Relaxed structures from a DFT study of interstitial W in ScAl7N8 (Cm)

They can include metastable forms and reference structures, such as a clean host or a free molecule. Learned potentials proposed many of the starting structures, and made any amorphous part.

A periodic cell (Al56N64Sc8W, charge -2, atomic moments summing to 1.2 μB), relaxed in r2SCAN with forces of up to 0.20 eV/Å left:
129
Lattice="-10.0372 -6.3218 -0.0035 10.0372 -6.3218 0.0035 0.0141 -6.3218 10.9645" pbc="T T T"
Al -0.048 -9.496 0.037
Al -5.011 -6.33 0.031
N -3.062 -6.325 0.021
Sc -0.007 -6.283 0.035
Sc 4.691 -3.371 0.119
Al -2.666 -11.076 0.935
Al 2.527 -11.086 0.936
Al 7.646 -7.985 0.935
Al -2.515 -7.947 0.922
Al -7.516 -7.816 0.939
Al -2.505 -4.746 0.949
N -0.664 -10.946 1.018
N -0.615 -7.996 1.002
Al 2.374 -8.009 0.964
N -5.628 -7.813 0.988
N 4.28 -7.721 1.04
N 5.412 -5.183 0.957
N -5.616 -4.807 0.974
N -0.643 -4.582 1.039
N -0.551 -1.678 1.036
Al 3.746 -5.901 1.112
W 1.905 -4.596 1.105
Al -0.008 -11.03 2.743
Al -4.995 -7.873 2.731
N 6.924 -7.858 2.725
Al -5.022 -4.751 2.731
Al -4.811 -11.059 2.807
N 1.924 -11.042 2.763
Al -9.999 -7.922 2.767
N -8.096 -7.901 2.779
N -3.093 -7.888 2.763
Al -0.014 -7.894 2.758
N 1.884 -7.935 2.799
Al 5.033 -7.872 2.761
N -3.117 -4.745 2.769
Al -0.154 -4.688 2.845
N -2.946 -11.058 2.897
N 1.669 -4.601 3.17
N 4.387 -6.277 3.511
N -0.601 -9.458 3.58
N -5.654 -6.313 3.552
Al 2.463 -6.245 3.574
N -0.746 -3.084 3.591
Al -2.393 -12.649 3.69
N -0.49 -12.646 3.692
Al 2.497 -12.628 3.654
N -5.486 -9.477 3.67
Al -2.467 -9.452 3.677
Al 2.553 -9.481 3.671
N 4.48 -9.463 3.666
Al -7.4 -9.443 3.693
Al 7.452 -9.449 3.656
Al -2.49 -6.325 3.662
N -0.606 -6.332 3.686
Sc -9.967 -9.467 5.44
N -2.951 -12.662 5.499
Al 0.052 -12.652 5.535
N 2.01 -12.634 5.52
Sc 5.006 -12.634 5.497
Al -4.952 -9.472 5.53
N -3.007 -9.477 5.519
Sc 0.019 -9.492 5.495
N 2.087 -9.487 5.497
Al 5.033 -9.47 5.525
N 6.962 -9.467 5.506
N -7.896 -9.43 5.526
N -2.965 -6.309 5.488
Al 0.059 -6.306 5.489
N 2.012 -6.324 5.492
Sc 5.008 -6.328 5.467
Al -2.459 -14.221 6.445
Al -2.46 -11.087 6.437
Al -7.454 -11.039 6.408
Al 2.563 -11.042 6.449
Al 7.586 -11.049 6.4
Al -2.439 -7.882 6.398
Al 2.57 -7.901 6.412
N -0.559 -7.798 6.436
N -0.566 -4.801 6.425
Al 2.594 -14.22 6.468
N -0.57 -14.149 6.479
N -0.577 -11.168 6.48
N -5.567 -10.976 6.462
N 4.44 -10.954 6.48
N -5.56 -7.99 6.493
N 4.448 -7.984 6.486
N -3.083 -14.235 8.241
N 1.952 -14.2 8.245
N -8.073 -11.057 8.207
Al -4.995 -11.064 8.239
N -3.088 -11.057 8.239
Al 0.035 -11.089 8.249
N 1.943 -11.075 8.246
Al -9.965 -11.038 8.182
Al 5.088 -11.026 8.232
N 6.999 -11.05 8.213
N -3.024 -7.919 8.187
Al 0.085 -7.892 8.188
N 1.971 -7.882 8.194
Al -4.991 -14.249 8.268
Al 0.037 -14.195 8.252
Al -4.933 -7.934 8.263
N -0.494 -6.304 8.921
Al 7.701 -12.653 8.98
N -0.636 -12.636 9.032
N -5.656 -9.502 9.014
N 4.403 -9.495 9.05
N -0.534 -15.803 9.139
Al 2.503 -15.803 9.12
Al -7.495 -12.637 9.147
N -5.564 -12.646 9.15
Al -2.51 -12.647 9.137
Al 2.625 -12.635 9.145
N 4.546 -12.621 9.096
Al -2.443 -9.483 9.123
N -0.544 -9.468 9.098
Al 2.518 -9.462 9.101
Al -2.475 -15.799 9.178
Al 5.584 -12.959 10.699
N 7.447 -12.744 10.832
N 1.881 -9.232 10.847
Sc 5.022 -15.699 10.942
N 2.077 -12.807 10.902
Al -0.026 -9.438 10.945
N 1.934 -15.86 10.963
N -3.034 -15.784 10.953
N -8.033 -12.6 10.959
Sc 9.887 -12.618 10.957
N -2.919 -9.527 10.953

A periodic cell (Al56N64Sc8W, charge -2, atomic moments summing to 1.2 μB), relaxed in r2SCAN with forces of up to 0.14 eV/Å left:
129
Lattice="-10.0372 -6.3218 -0.0035 10.0372 -6.3218 0.0035 0.0141 -6.3218 10.9645" pbc="T T T"
Al -0.036 -9.496 0.039
N 1.932 -9.53 0.005
Al -5.014 -6.338 0.026
N -3.06 -6.327 0.013
Sc -0.113 -6.307 0.01
Sc 4.642 -3.407 0.121
Al -2.66 -11.067 0.932
Al 2.525 -11.085 0.932
Al -2.537 -7.962 0.92
Al 7.634 -7.977 0.923
Al 2.362 -7.936 0.936
Al -7.518 -7.833 0.936
Al -2.518 -4.735 0.94
N -0.664 -10.95 1.014
N -0.645 -8.019 1.008
N -5.629 -7.829 0.984
N 4.288 -7.688 1.04
N 5.444 -5.135 1.029
N -5.616 -4.812 0.968
W 1.912 -4.733 1.023
N -0.655 -4.574 1.021
N -0.556 -1.677 1.024
Al 3.852 -5.894 1.443
Al -0.013 -11.031 2.745
Al -4.993 -7.863 2.727
Al -0.01 -7.891 2.745
N 6.928 -7.859 2.728
Al -5.022 -4.753 2.724
N 1.92 -11.049 2.759
Al -9.992 -7.929 2.757
N -8.088 -7.907 2.772
N -3.093 -7.887 2.767
N 1.882 -7.947 2.796
Al 5.047 -7.897 2.756
N -3.119 -4.744 2.763
Al -0.125 -4.69 2.809
Al -4.703 -10.977 2.867
N -2.877 -11.042 2.928
N 1.695 -4.607 3.123
N 4.364 -6.229 3.419
N -5.655 -6.309 3.548
Al 2.494 -12.632 3.646
N -0.577 -9.448 3.589
Al 2.395 -6.263 3.591
N -0.734 -3.096 3.575
Al -2.376 -12.657 3.696
N -0.481 -12.659 3.688
Al -7.404 -9.453 3.681
N -5.48 -9.457 3.683
Al 2.542 -9.487 3.661
N 4.474 -9.46 3.661
Al 7.464 -9.457 3.651
Al -2.431 -9.427 3.697
Al -2.485 -6.318 3.657
N -0.597 -6.326 3.679
Sc -9.975 -9.469 5.432
Sc 4.977 -6.326 5.426
N -2.98 -12.664 5.489
Al 0.055 -12.657 5.53
N 2.011 -12.637 5.513
Sc 5.008 -12.635 5.494
Al -4.954 -9.462 5.543
N -3.011 -9.47 5.523
Sc 0.023 -9.488 5.504
N 2.089 -9.486 5.492
Al 5.031 -9.47 5.518
N 6.959 -9.47 5.497
N -7.901 -9.439 5.512
N -2.963 -6.306 5.483
Al 0.041 -6.306 5.491
N 2.005 -6.326 5.495
Al -2.474 -14.221 6.437
Al -2.474 -11.09 6.43
Al -7.461 -11.037 6.407
N -5.571 -10.987 6.448
Al 2.562 -11.045 6.44
Al 7.582 -11.048 6.401
Al -2.444 -7.878 6.404
Al 2.561 -7.905 6.416
N -0.566 -7.795 6.441
N -0.57 -4.8 6.426
N -0.584 -14.153 6.465
Al 2.593 -14.227 6.455
N -0.591 -11.171 6.466
N 4.44 -10.954 6.468
N -5.561 -7.985 6.499
N 4.441 -7.972 6.469
N -3.099 -14.242 8.231
Al 0.029 -14.197 8.239
N 1.94 -14.211 8.216
N -8.079 -11.065 8.207
Al -5.005 -11.065 8.233
N -3.105 -11.05 8.231
Al 0.02 -11.093 8.237
N 1.926 -11.074 8.226
Al -9.975 -11.04 8.185
Al 5.078 -11.022 8.224
N 6.99 -11.048 8.209
N -3.028 -7.916 8.19
Al 0.069 -7.89 8.194
N 1.959 -7.887 8.201
Al -4.939 -7.925 8.277
Al 5.038 -7.931 8.263
N -0.515 -6.303 8.927
Al 7.675 -12.651 8.997
N -0.672 -12.641 8.993
N -5.67 -9.506 8.999
N 4.39 -9.495 9.038
N -0.538 -15.803 9.139
Al 2.491 -15.798 9.117
N -5.567 -12.65 9.145
Al -7.495 -12.641 9.147
Al -2.536 -12.649 9.114
Al 2.599 -12.642 9.129
N 4.522 -12.605 9.088
Al -2.453 -9.481 9.125
N -0.549 -9.47 9.101
Al 2.509 -9.474 9.089
Al -2.483 -15.798 9.177
Al 5.498 -12.915 10.722
N 1.914 -12.864 10.8
N 7.394 -12.742 10.841
N -3.049 -15.788 10.943
Sc 4.992 -15.684 10.93
Al -0.016 -9.446 10.948
N 1.905 -9.291 10.868
N -8.033 -12.613 10.958
Sc 9.894 -12.616 10.954
N -2.945 -9.517 10.952

A periodic cell (Al28N32Sc4W, charge -3, atomic moments summing to 1.8 μB), relaxed in r2SCAN with forces of up to 0.20 eV/Å left:
65
Lattice="-5.0116 6.3218 5.4805 5.0116 6.3218 -5.4805 -5.0257 6.3218 -5.484" pbc="T T T"
Al 0.02 11.104 -8.216
N -0.693 9.629 -7.364
Al -2.558 15.848 -7.363
Al -2.462 12.723 -7.289
N -0.522 12.722 -7.345
Al -2.514 9.634 -7.23
N -3.221 12.41 -5.675
N -3.191 16.134 -5.646
N 2.175 9.517 -5.468
Sc 0.076 9.648 -5.514
Al 0.018 6.337 -5.433
N 1.967 6.336 -5.449
N -2.998 6.396 -5.438
Al -5.008 9.537 -5.414
N -3.091 9.499 -5.412
Al 2.549 7.935 -4.568
N -0.574 7.899 -4.543
N -5.601 7.999 -4.516
Al -2.456 7.954 -4.549
Al -2.699 11.109 -4.506
W -3.14 14.252 -4.49
N -5.67 17.374 -4.493
N -5.559 10.978 -4.406
N -0.757 11.309 -4.441
N -5.721 14.459 -4.429
Al -1.186 13.103 -4.027
N -3.08 4.791 -2.752
Al 0.069 4.834 -2.774
N 1.943 4.811 -2.758
N 1.924 7.95 -2.779
Al 0.034 7.961 -2.779
Al -5.001 7.975 -2.746
N -3.093 7.959 -2.745
Al 0.003 11.093 -2.724
N -3.151 11.047 -2.646
Al -5.026 11.057 -2.643
Al -5.194 14.32 -2.645
N -3.368 14.366 -2.34
N -0.581 6.399 -2.067
N -0.676 12.773 -2.053
Al -2.405 6.367 -1.972
Al -2.414 3.211 -1.868
N -5.699 9.486 -1.914
N -0.605 9.537 -1.851
Al -2.662 12.728 -1.866
N -0.468 3.251 -1.802
Al -2.534 9.507 -1.765
N -5.601 12.637 -1.769
Al -7.463 12.656 -1.757
Al -4.554 6.089 -0.219
N -2.646 6.292 -0.115
Sc -0.224 6.415 -0.01
N -3.066 9.529 -0.002
Al -0.053 9.56 0.013
Sc -0.043 12.659 -0.042
Sc -5.481 9.22 0.143
Al -2.374 4.73 0.93
Al -2.534 11.04 0.921
Al -7.497 11.123 0.936
Al -2.675 7.959 0.96
N -5.616 11.155 0.967
N -4.591 7.534 1.054
N -3.119 4.835 2.693
Al -4.726 8.036 2.888
N -2.896 7.978 2.969

A periodic cell (Al56N64Sc8W, charge -1, atomic moments summing to 0.5 μB), relaxed in r2SCAN:
129
Lattice="-10.0372 -6.3218 -0.0035 10.0372 -6.3218 0.0035 0.0141 -6.3218 10.9645" pbc="T T T"
Al -0.043 -9.5 0.04
N 1.928 -9.538 0.003
N -8.043 -6.298 -0.002
Al -5.007 -6.339 0.03
N -3.047 -6.33 0.016
Sc 4.682 -3.4 0.116
Al -2.644 -11.068 0.94
Al 2.531 -11.092 0.937
Al -2.539 -7.966 0.928
Al 2.385 -7.979 0.927
Al 7.637 -7.973 0.929
Al -7.509 -7.832 0.94
Al -2.516 -4.738 0.946
N -0.657 -10.95 1.021
N -0.645 -8.019 1.014
N -5.622 -7.834 0.986
N 4.286 -7.686 1.038
N 5.459 -5.131 1.04
N -5.61 -4.812 0.968
W 1.923 -4.734 0.962
N -0.634 -4.591 1.026
N -0.552 -1.68 1.035
Al 3.882 -5.89 1.445
Al -0.006 -11.033 2.749
Al -4.993 -7.868 2.734
N 6.932 -7.858 2.736
Al -5.022 -4.755 2.727
N 1.927 -11.046 2.761
Al -9.984 -7.928 2.765
N -8.082 -7.926 2.772
N -3.091 -7.891 2.773
Al -0.016 -7.894 2.753
N 1.891 -7.903 2.776
Al 5.052 -7.902 2.756
N -3.113 -4.743 2.766
Al -0.139 -4.682 2.821
Al -4.681 -10.975 2.877
N -2.86 -11.043 2.937
N 1.714 -4.681 3.014
N 4.348 -6.225 3.41
N -0.565 -9.448 3.595
N -5.653 -6.312 3.552
N -0.719 -3.098 3.588
Al -2.362 -12.66 3.703
N -0.469 -12.661 3.693
Al 2.497 -12.638 3.651
Al -7.412 -9.484 3.668
N -5.489 -9.471 3.677
Al 2.544 -9.48 3.661
N 4.474 -9.457 3.662
Al 7.469 -9.458 3.658
Al -2.422 -9.426 3.706
Al -2.488 -6.32 3.662
N -0.592 -6.321 3.68
Al 2.414 -6.29 3.671
Sc 4.989 -6.328 5.426
N -2.977 -12.662 5.492
Al 0.059 -12.656 5.536
N 2.011 -12.644 5.517
Sc 5.002 -12.642 5.499
Sc -9.997 -9.466 5.461
N -7.92 -9.462 5.495
Al -4.955 -9.469 5.542
N -3.013 -9.471 5.525
Sc 0.026 -9.489 5.513
N 2.093 -9.485 5.494
Al 5.031 -9.471 5.523
N 6.961 -9.47 5.5
N -2.966 -6.31 5.486
Al 0.019 -6.309 5.506
N 1.99 -6.326 5.516
Al -2.475 -14.22 6.441
Al -2.469 -11.087 6.432
Al 2.563 -11.052 6.448
Al 7.571 -11.052 6.407
Al -7.463 -11.039 6.423
N -5.574 -10.994 6.449
Al -2.449 -7.881 6.409
Al 2.562 -7.912 6.431
N -0.57 -7.8 6.449
N -0.58 -4.804 6.438
Al 2.585 -14.236 6.454
N -0.586 -14.146 6.473
N -0.586 -11.17 6.469
N 4.439 -10.955 6.473
N -5.571 -7.998 6.499
N 4.441 -7.968 6.471
N -3.099 -14.243 8.232
Al 0.027 -14.203 8.243
N 1.941 -14.213 8.234
N -8.081 -11.067 8.213
Al -5.003 -11.069 8.235
N -3.102 -11.052 8.232
Al 0.02 -11.094 8.237
N 1.928 -11.085 8.247
N 6.987 -11.054 8.217
Al -9.978 -11.045 8.195
Al 5.077 -11.03 8.228
N -3.033 -7.918 8.194
Al 0.07 -7.893 8.2
N 1.961 -7.893 8.213
Al -4.997 -14.253 8.262
Al -4.943 -7.93 8.274
N -0.511 -6.309 8.935
Al 7.679 -12.655 8.999
N -0.677 -12.644 8.986
N -5.665 -9.509 9.008
N 4.396 -9.497 9.042
N -0.541 -15.804 9.143
Al 2.496 -15.808 9.119
N -5.563 -12.652 9.15
Al -2.544 -12.65 9.11
N 4.519 -12.615 9.104
Al -2.453 -9.483 9.124
N -0.546 -9.474 9.108
Al 2.522 -9.479 9.088
Al -2.484 -15.802 9.176
Al 2.601 -12.652 9.157
Al -7.492 -12.642 9.152
Al 5.513 -12.918 10.725
N 7.403 -12.738 10.845
N -3.045 -15.791 10.946
Sc 5.011 -15.691 10.933
N 1.889 -12.843 10.872
N 1.908 -9.311 10.881
Sc -0.151 -12.637 10.955
Sc 9.894 -12.616 10.959
N -2.926 -9.52 10.957
Al -0.034 -9.438 10.953

A periodic cell (Al56N64Sc8W, charge -3, atomic moments summing to 1.9 μB), relaxed in r2SCAN with forces of up to 0.12 eV/Å left:
129
Lattice="-10.0372 -6.3218 -0.0035 10.0372 -6.3218 0.0035 0.0141 -6.3218 10.9645" pbc="T T T"
Al -0.053 -9.499 0.03
N -8.042 -6.298 0.008
Al -5.019 -6.333 0.035
N -3.062 -6.324 0.017
Sc 0.02 -6.28 0.032
Sc 4.616 -3.368 0.137
Al -2.696 -11.069 0.932
Al 2.526 -11.1 0.939
Al 7.647 -7.983 0.929
Al -2.523 -7.948 0.917
N 5.38 -5.183 0.936
Al -2.486 -4.747 0.938
N -0.675 -10.944 1.016
N -0.616 -7.989 0.987
Al 2.364 -8.011 0.961
Al -7.544 -7.89 0.975
N -5.636 -7.801 0.996
N 4.267 -7.724 1.044
N -5.617 -4.8 0.969
N -0.615 -4.583 1.017
N -0.551 -1.665 1.021
Al 3.695 -5.9 1.09
W 1.899 -4.512 1.233
Al -0.017 -11.028 2.741
Al -5.001 -7.865 2.732
N 6.911 -7.852 2.711
Al -5.019 -4.744 2.723
Al -4.876 -11.049 2.789
N 1.917 -11.028 2.763
Al -10.004 -7.918 2.759
N -3.1 -7.885 2.755
Al -0.026 -7.893 2.752
N 1.871 -7.946 2.798
Al 5.023 -7.862 2.76
N -8.121 -7.827 2.824
N -3.113 -4.743 2.755
N -2.988 -11.052 2.887
Al -0.164 -4.684 2.85
N 1.6 -4.62 3.353
N 4.398 -6.289 3.542
N -0.622 -9.457 3.572
Al -7.406 -9.442 3.606
Al 7.441 -9.44 3.645
N -5.647 -6.294 3.556
Al 2.464 -6.24 3.556
N -0.771 -3.073 3.574
Al -2.419 -12.639 3.68
N -0.517 -12.636 3.682
Al 2.501 -12.597 3.668
N -5.475 -9.453 3.687
Al -2.49 -9.454 3.673
Al 2.55 -9.476 3.667
N 4.479 -9.462 3.664
Al -2.498 -6.327 3.655
N -0.627 -6.343 3.679
Sc -9.902 -9.488 5.383
N -2.946 -12.668 5.499
Al 0.045 -12.658 5.521
N 2.006 -12.624 5.527
Sc 5.012 -12.632 5.498
Al -4.967 -9.465 5.535
N -3.01 -9.478 5.522
Sc 0.007 -9.494 5.484
N 2.079 -9.492 5.492
Al 5.031 -9.473 5.522
N 6.954 -9.469 5.497
N -7.844 -9.417 5.525
N -2.961 -6.305 5.486
Al 0.077 -6.303 5.473
N 2.025 -6.342 5.507
Sc 5.012 -6.328 5.484
Al -2.444 -14.232 6.433
Al -2.467 -11.089 6.435
Al -7.446 -11.037 6.398
Al 2.561 -11.044 6.443
Al 7.598 -11.043 6.389
Al -2.44 -7.883 6.394
Al 2.573 -7.906 6.405
N -0.56 -7.796 6.425
N -0.554 -4.792 6.406
N -0.554 -14.173 6.455
Al 2.603 -14.215 6.465
N -0.583 -11.173 6.476
N -5.558 -10.973 6.474
N 4.438 -10.956 6.478
N -5.548 -7.975 6.504
N 4.45 -7.994 6.491
N -3.074 -14.239 8.235
Al 0.04 -14.203 8.234
N 1.953 -14.202 8.239
N -8.066 -11.061 8.21
Al -4.995 -11.066 8.248
N -3.085 -11.057 8.243
Al 0.036 -11.09 8.238
N 1.942 -11.085 8.232
N 7.006 -11.051 8.205
Al -9.957 -11.038 8.167
Al 5.093 -11.026 8.229
N -3.017 -7.92 8.189
Al 0.085 -7.891 8.178
N 1.969 -7.88 8.178
Al -4.985 -14.254 8.27
Al -4.928 -7.936 8.269
N -0.494 -6.301 8.911
Al 7.702 -12.652 8.982
N -0.63 -12.642 9.028
N -5.654 -9.504 9.021
N 4.406 -9.501 9.041
N -0.534 -15.807 9.13
Al 2.503 -15.803 9.12
Al -2.507 -12.651 9.136
Al 2.625 -12.642 9.136
N 4.548 -12.62 9.088
Al -2.434 -9.483 9.124
N -0.537 -9.471 9.097
Al 2.522 -9.464 9.059
Al -2.476 -15.802 9.18
N -5.565 -12.652 9.152
Al -7.5 -12.649 9.157
Al 5.567 -12.953 10.705
N 7.436 -12.742 10.83
N 1.901 -9.233 10.77
N -3.041 -15.781 10.948
Sc 5.021 -15.69 10.947
N 2.091 -12.806 10.887
Sc 9.901 -12.613 10.948
Al 0.02 -9.42 10.945
N 1.929 -15.872 10.962
N -2.916 -9.527 10.952

A periodic cell (Al28N32Sc4W), relaxed in HSE06 with forces of up to 0.18 eV/Å left:
65
Lattice="-5.0116 6.3218 5.4805 5.0116 6.3218 -5.4805 -5.0257 6.3218 -5.484" pbc="T T T"
Al -0.092 11.222 -8.117
N -0.561 9.482 -7.486
Al -2.509 9.482 -7.322
Al -2.48 12.686 -7.289
N -0.574 12.744 -7.249
N -2.891 6.334 -5.484
N 1.947 6.358 -5.481
Al -4.989 9.482 -5.458
N -3.022 9.482 -5.476
Sc 0.021 9.482 -5.501
N 2.074 9.482 -5.478
N -2.891 12.63 -5.483
Al 0.039 6.344 -5.433
Sc -4.966 12.811 -5.435
Sc -4.966 18.797 -5.435
N -5.583 7.934 -4.561
Al -2.459 7.892 -4.569
Al 2.572 7.914 -4.551
N -5.583 11.03 -4.561
Al -2.459 11.071 -4.569
Al -2.31 14.135 -4.566
N -0.58 7.835 -4.522
N -0.58 11.128 -4.522
N -5.836 14.277 -4.378
N -5.836 17.331 -4.378
W -4.192 15.804 -3.991
Al -5.002 7.917 -2.798
N -3.122 7.864 -2.785
Al 0.002 7.906 -2.753
Al -5.002 11.046 -2.798
N -3.122 11.1 -2.785
Al 0.002 11.058 -2.753
N -3.079 4.753 -2.727
N 1.924 7.916 -2.726
N -3.079 14.211 -2.727
Al 0.025 4.788 -2.636
N 1.912 4.768 -2.639
Al -5.104 14.063 -2.636
N -5.558 9.482 -2.028
Al -2.635 9.482 -1.987
N -0.74 9.482 -2.007
N -0.626 6.373 -1.878
N -0.626 12.591 -1.878
Al -2.427 3.16 -1.81
N -0.536 3.16 -1.81
Al -2.504 6.335 -1.836
Al -7.462 9.482 -1.835
N -5.586 12.541 -1.769
Al -7.492 12.599 -1.809
Al -2.504 12.629 -1.836
Al -0.833 9.482 -0.154
N -2.894 9.482 -0.055
Al -4.973 6.298 0.048
N -3.065 6.284 -0.001
N -7.385 9.482 0.034
Sc -5.189 9.482 -0.006
Al -2.44 4.728 0.93
Al -7.322 11.151 0.915
Al -2.661 7.852 1
Al -2.661 11.112 1
N -5.436 7.754 1.063
N -5.436 11.21 1.063
N -3.087 4.725 2.754
Al -4.986 7.854 2.844
N -3.1 7.873 2.841

A periodic cell (Al28N32Sc4W, charge -1, net moment 1 μB), relaxed in HSE06:
65
Lattice="-5.0116 6.3218 5.4805 5.0116 6.3218 -5.4805 -5.0257 6.3218 -5.484" pbc="T T T"
Al 0.023 11.109 -8.212
N -0.66 9.627 -7.344
Al -2.457 12.699 -7.265
N -0.518 12.716 -7.316
Al -2.489 9.62 -7.234
N -3.228 12.498 -5.574
N -3.216 16.045 -5.595
N -3.016 6.373 -5.454
N 2.138 9.474 -5.479
Sc 0.046 9.669 -5.477
Al 0.004 6.344 -5.428
N 1.953 6.35 -5.429
Al -5.023 9.522 -5.423
N -3.097 9.495 -5.432
Al -2.468 7.941 -4.553
N -0.585 7.901 -4.542
Al 2.54 7.929 -4.529
N -5.61 7.995 -4.504
Al -2.683 11.068 -4.528
W -3.144 14.295 -4.543
N -5.678 17.401 -4.488
N -5.571 10.974 -4.425
N -0.777 11.343 -4.445
N -5.681 14.455 -4.448
Al -1.172 13.146 -4.041
N -3.072 4.749 -2.769
Al 0.056 4.818 -2.763
Al 0.025 7.957 -2.779
N 1.939 4.807 -2.72
N 1.925 7.945 -2.727
Al -5.002 7.965 -2.74
N -3.095 7.959 -2.747
Al -5.026 11.062 -2.662
N -3.14 11.104 -2.681
Al -0.009 11.11 -2.729
Al -5.228 14.322 -2.637
N -3.352 14.303 -2.501
N -0.579 6.389 -2.059
N -0.695 12.796 -2.06
Al -2.41 6.354 -1.985
Al -7.555 9.535 -1.877
N -5.679 9.495 -1.902
N -0.612 9.551 -1.86
Al -2.429 3.181 -1.843
N -0.486 3.22 -1.821
Al -2.537 9.526 -1.795
Al -7.451 12.644 -1.766
N -5.589 12.635 -1.772
Al -2.654 12.717 -1.793
Al -4.538 6.092 -0.206
N -2.637 6.29 -0.119
Sc -0.265 6.406 -0.019
N -3.05 9.549 -0.009
Al -0.131 9.596 0.001
Sc -0.058 12.681 -0.038
Sc -5.332 9.272 0.11
Al -2.394 4.706 0.916
Al -2.663 7.957 0.949
Al -7.491 11.129 0.922
Al -2.54 11.062 0.946
N -5.61 11.14 0.962
N -4.58 7.561 1.056
N -3.124 4.817 2.705
Al -4.684 8.028 2.896
N -2.856 7.97 2.954

A periodic cell (Al28N32Sc4W, charge -2), relaxed in HSE06 with forces of up to 0.26 eV/Å left:
65
Lattice="-5.0116 6.3218 5.4805 5.0116 6.3218 -5.4805 -5.0257 6.3218 -5.484" pbc="T T T"
Al 0.022 11.102 -8.213
N -0.688 9.629 -7.355
Al -2.459 12.695 -7.309
N -0.518 12.72 -7.34
Al -2.508 9.624 -7.236
N -3.197 12.449 -5.666
N -3.21 16.054 -5.6
N 1.966 6.346 -5.454
Sc 0.045 9.667 -5.498
Al 0.02 6.343 -5.435
N -3.018 6.377 -5.447
Al -5.008 9.529 -5.418
N -3.091 9.497 -5.422
N 2.142 9.506 -5.448
Al -2.465 7.943 -4.551
N -0.58 7.896 -4.544
Al 2.541 7.933 -4.548
N -5.608 8.003 -4.51
Al -2.703 11.106 -4.521
W -3.146 14.282 -4.478
N -5.671 17.388 -4.497
N -5.556 10.978 -4.417
N -0.763 11.325 -4.443
N -5.71 14.461 -4.437
Al -1.193 13.124 -4.047
N -3.068 4.768 -2.767
Al 0.059 4.825 -2.768
N 1.936 4.797 -2.76
Al 0.032 7.954 -2.779
N 1.927 7.95 -2.752
Al -5.001 7.971 -2.744
N -3.092 7.951 -2.745
Al -5.019 11.063 -2.654
N -3.144 11.063 -2.66
Al -0.005 11.106 -2.725
Al -5.217 14.32 -2.637
N -3.366 14.379 -2.396
N -0.574 6.392 -2.051
Al -2.401 6.356 -1.971
N -0.677 12.781 -2.046
Al -7.565 9.529 -1.87
N -5.688 9.492 -1.902
N -0.605 9.54 -1.859
Al -2.664 12.741 -1.867
Al -2.426 3.219 -1.812
N -0.48 3.232 -1.811
Al -2.533 9.513 -1.786
N -5.598 12.634 -1.768
Al -7.46 12.651 -1.76
Al -4.55 6.085 -0.217
N -2.646 6.282 -0.111
Sc -0.2 6.416 0.002
N -3.064 9.534 -0.011
Al -0.105 9.572 0.003
Sc -0.064 12.676 -0.034
Sc -5.364 9.26 0.119
Al -2.375 4.722 0.937
Al -7.494 11.13 0.922
Al -2.536 11.052 0.918
N -4.595 7.55 1.049
Al -2.67 7.952 0.955
N -5.612 11.145 0.96
N -3.119 4.822 2.71
Al -4.713 8.024 2.889
N -2.886 7.969 2.962

A periodic cell (Al28N32Sc4W, charge -3, net moment 3 μB), relaxed in HSE06:
65
Lattice="-5.0116 6.3218 5.4805 5.0116 6.3218 -5.4805 -5.0257 6.3218 -5.484" pbc="T T T"
Al 0.007 11.08 -8.199
Al -2.565 9.574 -7.251
N -0.735 9.612 -7.337
Al -2.468 12.7 -7.295
N -0.524 12.709 -7.309
N -3.276 16.196 -5.716
N -3.056 12.487 -5.561
N 2.203 9.517 -5.465
Sc 0.101 9.642 -5.517
Sc -5.023 6.33 -5.449
N 1.954 6.335 -5.435
N -2.969 6.383 -5.419
Al 0.014 6.355 -5.445
Al -5.04 9.497 -5.437
N -3.121 9.461 -5.429
Al 2.551 7.925 -4.561
Al -2.452 7.938 -4.54
N -0.568 7.912 -4.533
N -5.605 7.995 -4.481
Al -2.7 11.009 -4.498
N -0.78 11.288 -4.468
Al -1.357 13.128 -4.538
N -5.704 17.38 -4.458
N -5.499 10.988 -4.43
N -5.695 14.46 -4.425
W -3.157 14.518 -4.375
Al 0.052 4.808 -2.76
N 1.938 7.949 -2.754
Al 0.046 7.971 -2.773
N 1.923 4.798 -2.724
N -3.089 4.853 -2.703
Al -5 7.967 -2.718
N -3.082 7.968 -2.726
N -3.138 11.079 -2.654
Al -0.025 11.136 -2.741
Al -5.014 11.076 -2.647
Al -5.216 14.314 -2.612
N -3.403 14.323 -2.259
Al -2.35 6.395 -1.951
N -0.518 6.399 -2.018
Al -2.421 3.204 -1.91
Al -7.57 9.548 -1.891
N -5.683 9.506 -1.901
N -0.621 9.539 -1.867
Al -2.57 12.737 -1.861
N -0.636 12.702 -1.906
N -0.479 3.206 -1.828
Al -2.53 9.528 -1.77
Al -7.505 12.647 -1.765
N -5.64 12.632 -1.776
Al -4.442 6.033 -0.237
N -2.571 6.302 -0.095
Sc -0.115 6.445 0.032
N -3.063 9.536 0.009
Al -0.117 9.602 0.001
Sc -5.364 9.299 0.13
Al -2.325 4.724 0.927
Al -2.551 11.063 0.944
N -4.654 7.488 0.951
Al -2.689 7.942 0.964
Al -7.504 11.071 0.966
N -5.606 11.176 0.974
N -3.12 4.828 2.656
Al -4.885 7.914 2.791
N -2.995 7.944 2.918
